Calculated properties

RPBE run on H2O adsorbed on bare W(110), coverage 0.88 per nm², intact finished: shortest bond from adsorbate O to surface W = 2.37 Å